| Formula | Symmetry | Functional | Result |
|---|---|---|---|
| monoclinic V2Ni6Ir | C2/m, No. 12 | DFT-r2SCAN | average interband ε₂ between 800 and 2500 nm 64 |
| CuMgNiF6 | P42nm | r2SCAN+U | effective mass of electrons 4.80 m_e |
| rhombohedral La2RuAl3 | R-3m, No. 166 | DFT-r2SCAN | modulus of the ruthenium nuclear quadrupole coupling e²Qq/h 34.5 MHz; highest ν_NQR(Ru) 10.4 MHz; electric field gradient Vzz at Al 1.39 ×10²¹ V/m²; asymmetry parameter of the electric field gradient at Al 0.98; modulus of the aluminum nuclear quadrupole coupling e²Qq/h 4.94 MHz; highest ν_NQR(Al) 1.31 MHz |
| monoclinic KScCrCl6 | C2/c, No. 15 | DFT-HSE06 | calculated VBM–CBM gap 3.2 eV |